Gd2PIBr (P3m1) by HSE06 → computed energy gap 0.00 eV